* intermetallic Sc$_4$Pd$_3$Zn$_2$ (space group C2/m): r2SCAN volume-specific absorption cross-section σ$_{abs}$/V of a small sphere in H₂O (400–700 nm) 19 μm²/μm³, volume-specific absorption cross-section σ$_{abs}$/V of a small sphere in H₂O (700–1350 nm) 7.7 μm²/μm³
* intermetallic Ca$_3$AuZn (space group C2/m): r2SCAN volume-specific absorption cross-section σ$_{abs}$/V of a small sphere in H₂O (400–700 nm) 54 μm²/μm³, volume-specific absorption cross-section σ$_{abs}$/V of a small sphere in H₂O (700–1350 nm) 5.0 μm²/μm³
* Ti$_3$SiC$_2$ MAX phase: r2SCAN volume-specific absorption cross-section σ$_{abs}$/V of a small sphere in H₂O (400–700 nm) 13 μm²/μm³, volume-specific absorption cross-section σ$_{abs}$/V of a small sphere in H₂O (700–1350 nm) 4.5 μm²/μm³
* scandium indium nitride Sc$_4$InN$_3$ (space group P6$_3$/mmc): r2SCAN volume-specific absorption cross-section σ$_{abs}$/V of a small sphere in H₂O (400–700 nm) 22 μm²/μm³, volume-specific absorption cross-section σ$_{abs}$/V of a small sphere in H₂O (700–1350 nm) 9.2 μm²/μm³
* intermetallic HfTiZnAl (space group P4mm): r2SCAN volume-specific absorption cross-section σ$_{abs}$/V of a small sphere in H₂O (400–700 nm) 16 μm²/μm³, volume-specific absorption cross-section σ$_{abs}$/V of a small sphere in H₂O (700–1350 nm) 5.6 μm²/μm³
* Mg5Cu (space group C2/m): r2SCAN volume-specific absorption cross-section σ$_{abs}$/V of a small sphere in H₂O (400–700 nm) 6.0 μm²/μm³, volume-specific absorption cross-section σ$_{abs}$/V of a small sphere in H₂O (700–1350 nm) 1.6 μm²/μm³
* gadolinium palladium phosphide GdPdP (space group P6$_3$/mmc): r2SCAN volume-specific absorption cross-section σ$_{abs}$/V of a small sphere in H₂O (400–700 nm) 15 μm²/μm³, volume-specific absorption cross-section σ$_{abs}$/V of a small sphere in H₂O (700–1350 nm) 3.0 μm²/μm³
* intermetallic Ni$_4$Zn$_3$Ga$_2$ (space group C2/m): r2SCAN volume-specific absorption cross-section σ$_{abs}$/V of a small sphere in H₂O (400–700 nm) 21 μm²/μm³, volume-specific absorption cross-section σ$_{abs}$/V of a small sphere in H₂O (700–1350 nm) 6.1 μm²/μm³
* copper nickel selenide CuNi$_3$Se$_8$ (space group C2/m): r2SCAN volume-specific absorption cross-section σ$_{abs}$/V of a small sphere in H₂O (400–700 nm) 20 μm²/μm³, volume-specific absorption cross-section σ$_{abs}$/V of a small sphere in H₂O (700–1350 nm) 4.5 μm²/μm³
* gold zinc antimonide Au$_6$ZnSb (space group C2/m): r2SCAN volume-specific absorption cross-section σ$_{abs}$/V of a small sphere in H₂O (400–700 nm) 16 μm²/μm³, volume-specific absorption cross-section σ$_{abs}$/V of a small sphere in H₂O (700–1350 nm) 3.0 μm²/μm³
* SrRuGe3 (space group P63/mmc): r2SCAN volume-specific absorption cross-section σ$_{abs}$/V of a small sphere in H₂O (400–700 nm) 7.2 μm²/μm³, volume-specific absorption cross-section σ$_{abs}$/V of a small sphere in H₂O (700–1350 nm) 2.5 μm²/μm³
* titanium rhodium silicide Ti$_3$Rh$_2$Si$_3$ (space group Cmcm): r2SCAN volume-specific absorption cross-section σ$_{abs}$/V of a small sphere in H₂O (400–700 nm) 14 μm²/μm³, volume-specific absorption cross-section σ$_{abs}$/V of a small sphere in H₂O (700–1350 nm) 4.6 μm²/μm³
* intermetallic Nb$_2$VMo$_2$ (space group R$\bar{3}$m): r2SCAN volume-specific absorption cross-section σ$_{abs}$/V of a small sphere in H₂O (400–700 nm) 11 μm²/μm³, volume-specific absorption cross-section σ$_{abs}$/V of a small sphere in H₂O (700–1350 nm) 3.5 μm²/μm³
* lanthanum aluminum germanide LaAlGe (space group P$\bar{6}$m2): r2SCAN volume-specific absorption cross-section σ$_{abs}$/V of a small sphere in H₂O (400–700 nm) 17 μm²/μm³, volume-specific absorption cross-section σ$_{abs}$/V of a small sphere in H₂O (700–1350 nm) 4.7 μm²/μm³
* intermetallic MnPtZn$_2$ (space group I4/mmm): r2SCAN volume-specific absorption cross-section σ$_{abs}$/V of a small sphere in H₂O (400–700 nm) 13 μm²/μm³, volume-specific absorption cross-section σ$_{abs}$/V of a small sphere in H₂O (700–1350 nm) 4.9 μm²/μm³
* magnesium rhodium arsenide MgRhAs (space group P$\bar{6}$2m): r2SCAN volume-specific absorption cross-section σ$_{abs}$/V of a small sphere in H₂O (400–700 nm) 18 μm²/μm³, volume-specific absorption cross-section σ$_{abs}$/V of a small sphere in H₂O (700–1350 nm) 4.6 μm²/μm³